First-principles data

[r2SCAN+U and HSE06] FeCr2SeS3 [Cm] (remark: signs depend on the cell's orientation): piezoelectric charge coefficient d11 = 1.2 pC/N, piezoelectric charge coefficient d12 = 0.2 pC/N, piezoelectric charge coefficient d13 = -1.1 pC/N, piezoelectric charge coefficient d15 = -0.3 pC/N, piezoelectric charge coefficient d24 = -0.2 pC/N, piezoelectric charge coefficient d26 = -5.3 pC/N
[r2SCAN] CuGa3P2Se2 [P-4m2] (remark: signs depend on the cell's orientation): piezoelectric charge coefficient d15 = -1.2 pC/N, piezoelectric charge coefficient d31 = -0.6 pC/N
[r2SCAN+rVV10 and r2SCAN] Ba3As4 [Fdd2] (remark: signs depend on the cell's orientation): piezoelectric charge coefficient d15 = -4.6 pC/N, piezoelectric charge coefficient d24 = 0.5 pC/N, piezoelectric charge coefficient d31 = -0.7 pC/N, piezoelectric charge coefficient d32 = 0.2 pC/N, piezoelectric charge coefficient d33 = -1.7 pC/N
[r2SCAN+rVV10 and r2SCAN] In2SnSe5 [P1] (remark: signs depend on the cell's orientation): piezoelectric charge coefficient d11 = -5.4 pC/N, piezoelectric charge coefficient d12 = -2.1 pC/N, piezoelectric charge coefficient d13 = 7.1 pC/N, piezoelectric charge coefficient d14 = -13.4 pC/N, piezoelectric charge coefficient d15 = 7.5 pC/N, piezoelectric charge coefficient d16 = -4.6 pC/N
[r2SCAN] BaMg2Ga2N4 [Cm] (remark: signs depend on the cell's orientation): piezoelectric charge coefficient d31 = 0.6 pC/N, piezoelectric charge coefficient d32 = -2.2 pC/N, piezoelectric charge coefficient d33 = 1.7 pC/N, piezoelectric charge coefficient d35 = 0.2 pC/N
[r2SCAN+rVV10 and r2SCAN] silver indium telluride [Pna21] (remark: signs depend on the cell's orientation): piezoelectric charge coefficient d15 = 5.8 pC/N, piezoelectric charge coefficient d24 = 5.3 pC/N, piezoelectric charge coefficient d31 = 2.0 pC/N, piezoelectric charge coefficient d32 = 1.9 pC/N, piezoelectric charge coefficient d33 = -3.1 pC/N
[r2SCAN+rVV10 and r2SCAN] In2AlAsSe3 [Cm] (remark: signs depend on the cell's orientation): piezoelectric charge coefficient d31 = -2.0 pC/N, piezoelectric charge coefficient d32 = -0.3 pC/N, piezoelectric charge coefficient d33 = -0.9 pC/N, piezoelectric charge coefficient d35 = 6.7 pC/N
[r2SCAN] MgZn4Se5 [P3m1] (remark: signs depend on the cell's orientation): piezoelectric charge coefficient d15 = 4.4 pC/N, piezoelectric charge coefficient d22 = 1.0 pC/N, piezoelectric charge coefficient d31 = 0.9 pC/N, piezoelectric charge coefficient d33 = -1.3 pC/N